TaVB4 (Immm) by PET-OMat-S (machine-learned potential) => Voigt–Reuss–Hill shear modulus 214.3 GPa, Young's modulus (Voigt–Reuss–Hill average) 508.1 GPa, VRH Poisson's ratio 0.185, polycrystalline longitudinal sound velocity 7.930 km/s, transverse sound velocity vt of the polycrystalline aggregate 4.929 km/s, Debye temperature from elastic constants 788.6 K
TaAlSn (Imma, #74) by PET-OMat-S (machine-learned potential) => formation energy 0.07 eV per atom
copper aluminium disulphide (P6₃/mmc, #194), uniaxially strained by -1.2% along [11-20] by r²SCAN+D3(BJ)-ATM => strain-induced change in total energy 0.952 meV/atom, tension-positive uniaxial stress -1.411 GPa
W₂Nb₂SSe₇ (P3m1, #156) by LAK => electronic DOS in a window of about ±0.4 eV centered on the Fermi energy 0.383 states/eV per atom
Cd₂Si₂PSbAs₂ (C2, #5) by PBEsol => conduction-band effective mass 0.08 m0
YMoO₃ (Pnma, #62), uniaxially strained by +2.4% along [001] by HSE06 (remark: not the ground state) => unit cell dimension a 5.718 Å, unit-cell parameter b 7.779 Å, c-axis lattice parameter 5.525 Å, mass density 6.293 g/cc, mean NN distance 2.135 Å, shortest Y–X distance (X in the first shell) 2.236 Å
Sr₂ScO₃Cl (P4/nmm, #129), +3% uniaxial deformation along [110], cell otherwise fixed by HSE06 => calculated band-gap energy 5.39 eV
CoTeI (Pmmn), at 3 GPa by HSE06 => calculated band-gap energy 0.00 eV